Mn3TiN4 (I-42m), neutral N vacancy | r2SCAN | change of the net moment by a vacancy 1 μB
Cd₃MgCa₈As₄Te₆ (P-3m1, no. 164), neutral missing Te atom (v_Te) | r2SCAN+rVV10 | change of the net moment by a vacancy 0.00 μB
NiRe₇Si₈ (R3, no. 146) | r2SCAN | volume 13.3 Å³ per atom
Rb₂TeCl₄ (I4/mmm, no. 139) | r2SCAN+rVV10 | depth of the self-trapped hole's level 1.37 eV | hole self-trapping energy 0.52 eV